Computed values

With r²SCAN, we obtain for Sc substituting for Nb in Nb3Te (Pm-3n) (1 in 24) a density of states within about 0.4 eV of the Fermi level of 0.483 states/eV per atom. Calculations on a (100)-oriented surface of Ag₂Al (No. 15) (10.6 Å film) with PET-MAD-S 1.6 (machine-learned potential) yield a surface energy of 1.1 J/m². Calculations on a (112̄0)-oriented surface of Cl₆KMgSb (No. 149) (13.4 Å film) with SCAN+rVV10 yield an ionization potential of 7.0 eV. Calculations on a (110)-oriented surface of CaIr₂Zr (No. 123) (9.1 Å film) with PET-OMAD-S (machine-learned potential) yield a surface energy of 1.6 J/m². With optB88-vdW, we obtain for In2AlTe4 (I-42m) a density of states within about 0.4 eV of the Fermi level of 0.396 states/eV per atom. With GGA-PBEsol, we obtain for a neutral O interstitial in Mg4TiSiO8 (C2/m) (28-atom cell, from the pure elements) a formation energy of 1.0 eV. With r²SCAN, we obtain for CsRbSnI6 (F-43m) a lattice constant a of 11.78 Å. Calculations on CuMoNbW (No. 216) with GGA-PBEsol yield a calculated gap between filled and empty levels of 0.000 eV. Calculations on AgAl₃Cu (No. 164) with BEEF-vdW yield a density of states within about 0.4 eV of the Fermi level of 0.295 states/eV per atom. With GGA-PBEsol, we obtain for a neutral Ta vacancy (site 2 of 2) in O₈ScTa₂Y (No. 3) (24-atom cell) a net spin moment of the cell of 5 μB and a largest spin moment on one atom of 1.135 μB. Calculations on a (101)-cut slab of NiTi₂ (about 14 Å thick ({310} on the underlying cubic axes), with Sc for the outermost Ti) with HSE yield a work function of 2.7 eV. With PBEsol+D3(BJ), we obtain for the (010) surface of Na5Cl4Br (C2/m) (8.0 Å film) (remark: doubtful: it includes the strain energy of another functional's geometry) a surface energy of 0.5 J/m². With HSE, we obtain for the (11-20) surface of CsTlTe (P3m1) (9.9 Å film) a calculated smallest direct gap of 2.091 eV. Calculations on a (010)-oriented surface of Ga₂InP₂Sb (No. 8) (4.1 Å film) with HSE yield a surface energy of 0.5 J/m². Calculations on neutral As on the Ga site (site 3 of 5) in AlAsGa₅P₅ (No. 156) (48-atom cell, from the pure elements) with GGA-PBEsol yield a formation energy of 2.2 eV. With MACE-MPA-0 (machine-learned potential), we obtain for the (11-20) surface of YGa3Al2 (P-3m1) (4.5 Å film) a surface energy of 0.8 J/m².